First-principles data

Within r²SCAN+rVV10, Zr(NEtMe)4 adsorbed on hydroxylated wurtzite ZnO(0001), with 5.6 bridging OH per nm² (associative (non-dissociative) adsorption at 0.69 nm⁻²) (remark: partly dissociated, with a bond stretched by over 18%; the slab has an unscreened polarization field; a bond of the surface opens) is found to have a length of the shortest adsorbate-to-surface Zr-O bond of 2.21 angstrom, a length of the shortest adsorbate-to-surface N-Zn bond of 2.03 angstrom, a largest change in Zr-N bond length on adsorption of 0.374 angstrom, a largest change in C-N bond length on adsorption of 0.021 angstrom and a largest change in C-H bond length on adsorption of 0.017 angstrom.